{"compound": "wurtzite GaN", "space_group": "P63mc", "system": "arsenic-beryllium pair (As_{N}–Be_{Ga}), charge +1, Cs symmetry, local vibrational mode: the 5th highest of 7, in a phonon gap", "method": "r2SCAN meta-GGA", "remark": "the structure may be metastable in r2SCAN; the structure changed as it relaxed", "share of the mode's kinetic energy (on an N 1.71 Å from the defect's Be)": 0.40, "share of the mode's kinetic energy (on an N 1.70 Å from the defect's Be, the higher in share of 2 such)": 0.18, "share of the mode's kinetic energy (on the defect's Be)": 0.12, "share of the mode's kinetic energy (on an N 1.70 Å from the defect's Be, the lower in share of 2 such)": 0.09, "share of the mode's kinetic energy (on a nearby Ga)": 0.03}